Simulation summary

baddeleyite-type HfO2, tin–vacancy complex (SnHf–VO), +1 charge state, spin-1/2, at the O site with 3 Hf neighbors at an average distance of 2.08 Å, near-C1 symmetry | hybrid DFT (HSE06) (remark: this charge is never the stable one) | sum of Hf atomic spin populations: 0.10 electrons | sum of O atomic spin populations: 0.49 electrons | sum of Sn atomic spin populations: 0.41 electrons